ordered Ba0.5Sr1.5Si3 (Amm2, no. 38) | DFT-r2SCAN (remark: doubtful: the cell and its end members may not have kept one structure) | energy of mixing from Sr2Si3 and Ba2Si3 in the Cmcm structure -0.279 meV/atom